Simulation summary

| Crystal | Case | Theory | Remark | Mo 3d5/2 core-level binding energy (CLBE, Fermi-level reference, aligned to one measured peak) [eV] | ΔBE(Mo 3d5/2) vs. the substrate peak [eV] |
|---|---|---|---|---|---|
| pristine Mo(110) | surface Mo atom (bonded to H and 10 Mo, and to Si of the adsorbate; level with the adsorbate-free surface's top heavy atom; one of 2 alike) beside intact adsorbed SiH3, surface coverage 0.89 nm⁻² | RPBE ΔSCF on r2SCAN+rVV10 geometries | its lab check passed, but had no case like this; at best metastable, as a reacted form is lower | 227.66 | -0.24 |